Calculated properties

Q: What does PBEsol on HSE06 geometries give for the V_Ga-Sn_Ga complex in GaAs (charge -1, spin 1/2, about C1 symmetry, nucleus: As with 3 Ga at 2.45 to 2.46 Å, with the most spin) (remark: probably depends on the cell's size; sensitive to the k-mesh; the isotropic part lacks core polarization; in a test radical the isotropic part was over 25% off the all-electron value)?
A: The isotropic ⁷⁵As hyperfine coupling a is 270 MHz and the axial ⁷⁵As hyperfine coupling b (A∥ = a + 2b) is 95.3 MHz.